Calculated properties

When the (11-20) surface of Ti2SnN (R3m) (6.1 Å film) is calculated with hybrid DFT (HSE06), the density of electronic states g(E) within roughly 0.2 eV on either side of the Fermi level is 0.380 states/eV per atom.

When Sc3RhCo2Ge3 (Amm2, No. 38) is calculated with DFT (r2SCAN), the density of electronic states g(E) within roughly 0.2 eV on either side of the Fermi level is 0.420 states/eV per atom.

We ran DFT-PBEsol on the (11-20) Zr3C surface (R-3m, No. 166) (8.1 Å thin film) and found that its density of electronic states g(E) within roughly 0.2 eV on either side of the Fermi level is 1.033 states/eV per atom.

When V3Ru (Cmcm, No. 63) is calculated with hybrid DFT (HSE06), the density of electronic states g(E) within roughly 0.2 eV on either side of the Fermi level is 0.393 states/eV per atom.

We ran DFT-PBEsol on the (010) surface of VRh5 (Cmmm) (16.9 Å film) and found that its density of electronic states g(E) within roughly 0.2 eV on either side of the Fermi level is 0.946 states/eV per atom.

We ran hybrid DFT (HSE06) on the (110) Au4Al3 surface (I4/mmm, No. 139) (9.8 Å thin film) and found that its density of electronic states g(E) within roughly 0.2 eV on either side of the Fermi level is 0.274 states/eV per atom.

When SrCuGaN (P4/nmm, No. 129) is calculated with DFT (LDA) (remark: doubtful), the density of electronic states g(E) within roughly 0.2 eV on either side of the Fermi level is 0.273 states/eV per atom.

When the (010) Sc6Te3SeS2 surface (C2/m, No. 12) (11.6 Å thin film) is calculated with r²SCAN+SOC, the density of electronic states g(E) within roughly 0.2 eV on either side of the Fermi level is 0.545 states/eV per atom.

When the (101) surface of Fe2PtPdNi2 (P4/mmm) (10.2 Å film) is calculated with HISS, the density of electronic states g(E) within roughly 0.2 eV on either side of the Fermi level is 0.311 states/eV per atom and the spin polarization ratio near the Fermi energy is -20.23 %.

We ran DFT-PBEsol on a (10-11) film of LaZn2As2 (~10 Å thick, indexed on the ordered crystal's axes) and found that its density of electronic states g(E) within roughly 0.2 eV on either side of the Fermi level is 0.418 states/eV per atom.

We ran DFT-PBEsol on the (10-10) ordered Ta1.5Nb1.5Pt surface (R32, No. 155) (8.4 Å thin film) and found that its density of electronic states g(E) within roughly 0.2 eV on either side of the Fermi level is 1.099 states/eV per atom.

We ran optPBE-vdW on V4Ru3Co (P4/mmm, No. 123) and found that its density of electronic states g(E) within roughly 0.2 eV on either side of the Fermi level is 1.380 states/eV per atom, its spin polarization ratio near the Fermi energy is -8.26 % and its highest spin magnetic moment among all atomic sites is 1.205 μB.

We ran HISS on the (101) Mg2TaPt3 surface (P4/mmm, No. 123) (11.1 Å thin film) and found that its density of electronic states g(E) within roughly 0.2 eV on either side of the Fermi level is 0.344 states/eV per atom.

When TiCu2Al4 (R3m, No. 160) is calculated with r²SCAN+rVV10, the density of electronic states g(E) within roughly 0.2 eV on either side of the Fermi level is 0.464 states/eV per atom.

When a (010) film of MnFe3Co (about 8 Å thick (on the ordered crystal's own axes), with Ni for the outermost Mn) is calculated with DFT (r2SCAN), the density of electronic states g(E) within roughly 0.2 eV on either side of the Fermi level is 0.700 states/eV per atom, the spin polarization ratio near the Fermi energy is -60.95 % and the highest spin magnetic moment among all atomic sites is 3.341 μB.

We ran DFT-PBEsol on the (010) ordered Zr0.5Ti1.5N surface (Amm2, No. 38) (10.4 Å thin film) and found that its density of electronic states g(E) within roughly 0.2 eV on either side of the Fermi level is 0.783 states/eV per atom.

When the (110) surface of AuAg6Zn2 (C2/m) (11.4 Å film) is calculated with r²SCAN+SOC, the density of electronic states g(E) within roughly 0.2 eV on either side of the Fermi level is 0.231 states/eV per atom.

When MgInSnBi (P4mm) is calculated with MGGAC, the density of electronic states g(E) within roughly 0.2 eV on either side of the Fermi level is 0.447 states/eV per atom.

We ran hybrid DFT (HSE06) on Sr2IrGa2 (C2/m, No. 12) and found that its density of electronic states g(E) within roughly 0.2 eV on either side of the Fermi level is 0.495 states/eV per atom.

When the (110) surface of TiIrZn2 (F-43m) (12.9 Å film) is calculated with PBEsol+SOC (remark: doubtful: the cells may differ in a second way, such as a distortion that only some of them made, so their differences needn't come from the stated change), the density of electronic states g(E) within roughly 0.2 eV on either side of the Fermi level is 0.667 states/eV per atom.

When the (100) surface of SrAg4 (I4/mmm) (6.4 Å film) is calculated with DFT (r2SCAN) (remark: doubtful), the density of electronic states g(E) within roughly 0.2 eV on either side of the Fermi level is 0.369 states/eV per atom.

We ran BLYP on a (110) film of nickel selenide (approximately 9 Å thick, with Te on the outermost Se sites) and found that its density of electronic states g(E) within roughly 0.2 eV on either side of the Fermi level is 0.963 states/eV per atom.

We ran HISS+SOC on a (001) film of TiPt4 (about 14 Å thick (on the ordered crystal's own axes), with Ni for the outermost Pt) and found that its density of electronic states g(E) within roughly 0.2 eV on either side of the Fermi level is 0.469 states/eV per atom.

When the (100) IrCu3 surface (P4/nmm, No. 129) (4.0 Å thin film) is calculated with DFT-PBEsol, the density of electronic states g(E) within roughly 0.2 eV on either side of the Fermi level is 0.652 states/eV per atom.

When the (100) surface of SrAu2Al2 (I4/mmm) (6.5 Å film) is calculated with r²SCAN+SOC, the density of electronic states g(E) within roughly 0.2 eV on either side of the Fermi level is 0.497 states/eV per atom.

When a (010) film of YPtAg (about 14 Å thick (on the ordered crystal's own axes), with Lu for the outermost Y) is calculated with DFT (r2SCAN), the density of electronic states g(E) within roughly 0.2 eV on either side of the Fermi level is 0.391 states/eV per atom.

We ran r²SCAN+SOC on V4Mo (R-3m, No. 166) and found that its density of electronic states g(E) within roughly 0.2 eV on either side of the Fermi level is 1.356 states/eV per atom.

When the (001) Mg4PdBi surface (C2/c, No. 15) (10.5 Å thin film) is calculated with TM, the density of electronic states g(E) within roughly 0.2 eV on either side of the Fermi level is 0.339 states/eV per atom.

When a (11-20) film of SrSn2Ge2 (about 10 Å thick (on the ordered crystal's own axes), with Pb for the outermost Sn) is calculated with SOGGA, the density of electronic states g(E) within roughly 0.2 eV on either side of the Fermi level is 0.533 states/eV per atom.

We ran DFT-PBEsol on a (110) film of Co3Pt2Al (about 8 Å thick ({110} on the underlying tetragonal axes), with Ti for the outermost Al) and found that its density of electronic states g(E) within roughly 0.2 eV on either side of the Fermi level is 1.280 states/eV per atom, its spin polarization ratio near the Fermi energy is -53.05 % and its highest spin magnetic moment among all atomic sites is 2.046 μB.

We ran AM05 on a (010) film of Ta5Ru (~14 Å slab cut parallel to {110} of the cubic parent structure, with Hf occupying the outermost Ta sites) and found that its density of electronic states g(E) within roughly 0.2 eV on either side of the Fermi level is 1.187 states/eV per atom.

When the (10-10) surface of La3Rh2CuIn3 (P-62m) (19.5 Å film) is calculated with DFT (r2SCAN), the density of electronic states g(E) within roughly 0.2 eV on either side of the Fermi level is 0.605 states/eV per atom.